r²SCAN+rVV10 run on LiTl2PSe4 (No. 82) finished: nearest neighbours (P–Se) = 2.22 Å, nearest neighbours (Li–Se) = 2.51 Å, nearest neighbours (Tl–Se) = 3.20 Å